Calculated properties

Al(C2H5)(acac) adsorbed on the Al/Sc-terminated (111) surface of Al3Sc, acac: acetylacetonate
functional: rev-vdW-DF2
shortest bond from adsorbate Al to surface Al: 2.60 Å
shortest bond from adsorbate Al to surface Sc: 2.94 Å
shortest bond from adsorbate C to surface Al: 2.16 Å
shortest bond from adsorbate C to surface Sc: 2.63 Å
shortest bond from adsorbate O to surface Al: 1.92 Å
shortest bond from adsorbate O to surface Sc: 2.35 Å

AlH(CH3)2Cl adsorbed on Al-terminated RuAl(100)
functional: rev-vdW-DF2
shortest bond from adsorbate Al to surface Al: 2.62 Å
shortest bond from adsorbate Al to surface Ru: 2.70 Å
shortest bond from adsorbate C to surface Al: 2.51 Å
shortest bond from adsorbate Cl to surface Al: 2.28 Å
shortest bond from adsorbate H to surface Al: 1.70 Å
longest Al-C bond length within the adsorbate: 2.06 Å

adsorbed AlH(CH3)Br on Al-terminated Al3Ta(110)
functional: rev-vdW-DF2
shortest bond from adsorbate Al to surface Al: 2.69 Å
shortest bond from adsorbate Al to surface Ta: 2.79 Å
shortest bond from adsorbate Br to surface Al: 2.56 Å
shortest bond from adsorbate H to surface Al: 1.75 Å
Al-Br bond length within the adsorbate: 2.54 Å
Al-C bond length within the adsorbate: 1.98 Å